First-principles data

With PBEsol, we obtain for diffusion of the interstitial C along the coincidence interface of C54 TiSi2(001) with Ta-terminated WC-type TaN(0001) (matched at 7:19 surface cells, rotated by 4.2°, TaN strained by -1.2% and -1.8%, with a the shortest axis and c the longest) (remark: the same calculation in r2SCAN missed its lab check; an idealized interface; not relaxed in its magnetic state) a segregation energy referenced to the identical defect in bulk TiSi2 (negative values favor segregation) of -2.20 eV. With r²SCAN, we obtain for diffusion of the interstitial B along the coincidence interface of C54 TiSi2(001) with Si-terminated 3C-SiC(111) (matched at 3:7 surface cells, rotated by 10.7°, SiC strained by 1.6% and 1%, with a the shortest axis and c the longest) (remark: this method missed its lab check; an idealized interface) a segregation energy referenced to the identical defect in bulk TiSi2 (negative values favor segregation) of -0.42 eV. Calculations on diffusion of the pair of substitutional Cl and a vacancy on Si sites along the (011) twin boundary in C54 TiSi2 (with a the shortest axis and c the longest) with RPBE (remark: not checked against measurements) yield a segregation energy referenced to the identical defect in bulk TiSi2 (negative values favor segregation) of -1.07 eV.